Simulation summary

Q: What does HSE give for a defect pair of an Al-for-Hf substitution and a La-for-Hf substitution in monoclinic hafnium oxide [P2_1/c] (charge -1, spin 1/2, about C1 symmetry, nucleus: Hf with 7 O at 2.02 to 2.30 Å, 3.59 Å from the atom with the most spin) (remark: this charge is never the stable one; the isotropic part lacks core polarization)?
A: The ¹⁷⁷Hf A-tensor eigenvalue of smallest magnitude is -6.61 MHz, the hafnium-177 hyperfine interaction tensor eigenvalue with the middle absolute value is -8.44 MHz and the ¹⁷⁷Hf A-tensor eigenvalue of largest magnitude is -8.97 MHz.

Task: estimate the HSE result for a Ta-for-Hf substitution in ordered Hf0.5Zr0.5O2 [Pc] (polar orthorhombic phase, Hf and Zr in alternate (001) planes, charge 0, spin 1/2, about C1 symmetry, nucleus: Hf with 7 O at 2.03 to 2.27 Å, 3.77 Å from the atom with the most spin) (remark: hardly checked against measurements for such a metal; the isotropic part lacks core polarization).
Answer: ¹⁷⁷Hf A-tensor eigenvalue of smallest magnitude 1.68 MHz, hafnium-177 hyperfine interaction tensor eigenvalue with the middle absolute value 1.89 MHz and ¹⁷⁷Hf A-tensor eigenvalue of largest magnitude 2.82 MHz